Simulation summary

- In₃ScO₆ in R3, constrained to the In₃AlO₆ lattice: mBJ calculated band gap 4.32 eV
- Hf2ZrSi3N8 in P1, +2% biaxial strain in the (010) plane: HSE06@PBE calculated band gap 3.83 eV